Q: What does PET-MAD-S 1.6 (machine-learned potential) give for Sn<sub>In</sub> in Sc<sub>10</sub>In<sub>3</sub>Te<sub>3</sub> (#189) (1 in every 6 substituted)?
A: The substitution energy is -0.59 eV.

Q: What does r2SCAN give for Nb<sub>Ti</sub> in Hf<sub>3</sub>Ti<sub>2</sub>C<sub>5</sub> (#12) (1 in every 6 substituted)?
A: The substitution energy is 0.13 eV.